Task: estimate the rev-vdW-DF2 result for Ti(CH3NCH2)(N(CH3)2)3 adsorbed on Al-terminated Al3Ti(110).
Answer: shortest bond from adsorbate Ti to surface Al 3.05 Å, shortest bond from adsorbate C to surface Al 2.15 Å, shortest bond from adsorbate N to surface Al 1.96 Å, Ti-C bond length within the adsorbate 2.43 Å, longest Ti-N bond length within the adsorbate 2.31 Å and longest C-N bond length within the adsorbate 1.48 Å

Task: estimate the rev-vdW-DF2 result for TiCpCl2 adsorbed on Al-terminated γ-TiAl(110).
Answer: shortest bond from adsorbate Ti to surface Al 2.97 Å, shortest bond from adsorbate Ti to surface Ti 2.98 Å, shortest bond from adsorbate Cl to surface Al 2.30 Å, longest Ti-C bond length within the adsorbate 2.42 Å, longest C-C bond length within the adsorbate 1.42 Å and Ti-Cl bond length within the adsorbate 2.53 Å